Compound & System & Functional & Remark & Result \\
\hline
amorphous In-Zn-O with In:Zn = 2:1 & O atom (bonded to 3 In and 1 Zn; 2.95 Å from the defect) at interstitial H (charge +1; as a hydroxyl; nearest metals In at 2.6 Å, Zn at 2.6 Å, In at 2.7 Å, In at 2.7 Å and In at 3.0 Å) & LAK on r2SCAN geometries & such values missed their lab check; a learned potential made the glass; includes a lasting rearrangement of the glass & electric quadrupole coupling constant C_Q of the O-17 nucleus 1.78 MHz \\
Ga$_2$O$_3$ with an amorphous structure & O atom (bonded to 3 Ga; 2.89 Å from the defect) at an O vacancy holding two H (charge 0; as two H on metals; the missing O was bonded to 3 Ga; nearest metals Ga at 1.6 Å, Ga at 2.0 Å, Ga at 2.1 Å, Ga at 3.0 Å and Ga at 3.6 Å) & HSE06 on r2SCAN geometries & such values missed their lab check; a learned potential made the glass & electric quadrupole coupling constant C_Q of the O-17 nucleus 4.94 MHz \\
amorphous Ga-Zn-O with Ga:Zn = 2:1 & O atom (bonded to 1 Ga and 2 Zn at 1.83 to 1.94 Å), melt-quench model no. 8, without defects & HSE06 on r2SCAN geometries & such values missed their lab check; a learned potential made the glass & electric quadrupole coupling constant C_Q of the O-17 nucleus 4.20 MHz \\
amorphous Ga-Zn-O with Ga:Zn = 1:1 & O atom (bonded to 2 Ga and 1 Zn; 3.41 Å from the defect) at an O vacancy (charge 0; the missing O was bonded to 2 Ga and 1 Zn; nearest metals Ga at 1.6 Å, Zn at 1.7 Å, Ga at 2.8 Å, Zn at 3.0 Å and Ga at 3.2 Å) & LAK on r2SCAN geometries & such values missed their lab check; a learned potential made the glass & electric quadrupole coupling constant C_Q of the O-17 nucleus 4.08 MHz \\
amorphous mixed oxide of indium, gallium and zinc in the atomic proportions 5:1:6 & O atom (bonded to 2 In and 2 Zn; 2.84 Å from the defect) at interstitial H (charge +1; as a hydroxyl; nearest metals Zn at 2.4 Å, In at 2.5 Å, In at 2.6 Å, In at 2.7 Å and In at 3.0 Å) & LAK on r2SCAN geometries & such values missed their lab check; a learned potential made the glass; the structure isn't a minimum in HSE06 & electric quadrupole coupling constant C_Q of the O-17 nucleus 1.66 MHz \\
amorphous In-Zn-O with In:Zn = 1:2 & O atom (bonded to 1 In and 3 Zn; 2.64 Å from the defect) at an O vacancy with two H 4.1 and 4.2 Å away (charge 0; as two H on metals; the missing O was bonded to 4 In; the metals nearest to the vacant site are In at 2.3 Å, In at 2.6 Å, In at 2.6 Å, In at 2.8 Å and Zn at 3.0 Å) & r²SCAN & such values missed their lab check; a learned potential made the glass; the sign means little, as η is near 1 & electric quadrupole coupling constant C_Q of the O-17 nucleus -2.00 MHz; quadrupolar asymmetry parameter η$_Q$ 0.90 \\
amorphous InGaZnO4 & O atom (bonded to 2 In and 1 Zn; 3.38 Å from the defect) at an O vacancy holding one H (charge -1; as H on metal; the missing O was bonded to 1 In, 1 Ga and 1 Zn; nearest metals Zn at 1.7 Å, In at 1.9 Å, Ga at 2.3 Å, Ga at 2.6 Å and Ga at 3.1 Å) & r²SCAN & such values missed their lab check; a learned potential made the glass; it may ionize in a larger cell; metals trap two of the electrons, and in HSE06 such forms are almost never as stable as charge +1 & electric quadrupole coupling constant C_Q of the O-17 nucleus 5.23 MHz; quadrupolar asymmetry parameter η$_Q$ 0.47 \\
amorphous In-Zn-O with In:Zn = 1:3 & O atom (bonded to 2 In and 2 Zn; 3.88 Å from the defect) at interstitial H (charge +1; as a hydroxyl; nearest metals Zn at 2.2 Å, Zn at 2.3 Å, Zn at 2.5 Å, Zn at 2.7 Å and Zn at 2.7 Å) & LAK on r2SCAN geometries & such values missed their lab check; a learned potential made the glass & electric quadrupole coupling constant C_Q of the O-17 nucleus -3.00 MHz \\
amorphous In-Zn oxide (In:Zn = 5:1) & O atom (bonded to 3 In and 1 Zn; 2.58 Å from the defect) at an O vacancy holding one H (charge +1; as H on metal; the missing O was bonded to 3 In and 1 Zn; nearest metals In at 1.8 Å, In at 2.0 Å, Zn at 2.2 Å, In at 2.4 Å and In at 3.4 Å) & HSE06 on r2SCAN geometries & such values missed their lab check; a learned potential made the glass; includes a lasting rearrangement of the glass & electric quadrupole coupling constant C_Q of the O-17 nucleus 3.16 MHz \\
amorphous In-Ga-Zn oxide (In:Ga:Zn = 3:2:1) & O atom (bonded to 3 In and 1 Zn at 2.02 to 2.21 Å), defect-free, quenched sample 4 & r²SCAN & such values missed their lab check; a learned potential made the glass & electric quadrupole coupling constant C_Q of the O-17 nucleus 1.58 MHz; quadrupolar asymmetry parameter η$_Q$ 0.71 \\
amorphous mixed oxide of indium, gallium and zinc in the atomic proportions 1:4:1 & O atom (bonded to 3 Ga and 1 Zn; 3.58 Å from the defect) at interstitial H (charge +1; as a hydroxyl; nearest metals Zn at 2.5 Å, Ga at 2.5 Å, Ga at 2.6 Å, Zn at 2.6 Å and Ga at 2.7 Å) & LAK on r2SCAN geometries & such values missed their lab check; a learned potential made the glass & electric quadrupole coupling constant C_Q of the O-17 nucleus -2.41 MHz \\
amorphous In-Zn-O with In:Zn = 1:1 & O atom (bonded to 3 In and 1 Zn; 2.43 Å from the defect) at an O vacancy with one H 4.6 Å away (charge -1; as H on metal; the missing O was bonded to 3 In and 1 Zn; the metals nearest to the vacant site are In at 1.7 Å, In at 2.3 Å, In at 2.5 Å, In at 2.5 Å and Zn at 3.5 Å) & r²SCAN & such values missed their lab check; a learned potential made the glass; it may ionize in a larger cell; metals trap two of the electrons, and in HSE06 such forms are almost never as stable as charge +1 & electric quadrupole coupling constant C_Q of the O-17 nucleus -1.40 MHz; quadrupolar asymmetry parameter η$_Q$ 0.37 \\
amorphous Ga-Zn-O with Ga:Zn = 5:1 & O atom (bonded to 3 Ga at 1.82 to 1.97 Å), melt-quench model no. 4, without defects & HSE06 on r2SCAN geometries & such values missed their lab check; a learned potential made the glass & electric quadrupole coupling constant C_Q of the O-17 nucleus 4.97 MHz \\
amorphous mixed oxide of indium, gallium and zinc in the atomic proportions 2:1:1 & O atom (bonded to 2 Ga and 1 Zn; to 2 Ga and 2 Zn without the defect; 2.27 Å from the defect) at an O vacancy holding two H (charge 0; as two H on metals; the missing O was bonded to 1 In, 2 Ga and 1 Zn; nearest metals Ga at 1.7 Å, Zn at 1.8 Å, In at 2.2 Å, Ga at 3.1 Å and In at 3.7 Å) & LAK on r2SCAN geometries & such values missed their lab check; a learned potential made the glass & electric quadrupole coupling constant C_Q of the O-17 nucleus 4.67 MHz \\
amorphous In-Ga-Zn oxide (In:Ga:Zn = 2:1:3) & O atom (bonded to 1 In, 1 Ga and 1 Zn at 1.81 to 2.12 Å), defect-free, quenched sample 4 & HSE06 on r2SCAN geometries & such values missed their lab check; a learned potential made the glass & electric quadrupole coupling constant C_Q of the O-17 nucleus 4.69 MHz \\
amorphous In-Ga-Zn oxide (In:Ga:Zn = 10:1:1) & O atom (bonded to 4 In; 2.99 Å from the defect) at interstitial H (charge -1; as H on metal; nearest metals Zn at 1.8 Å, In at 1.9 Å, In at 2.9 Å, In at 3.3 Å and In at 3.4 Å) & HSE06 on r2SCAN geometries & such values missed their lab check; a learned potential made the glass; the structure isn't a minimum in HSE06; usually not the lowest form at this charge & electric quadrupole coupling constant C_Q of the O-17 nucleus -3.08 MHz \\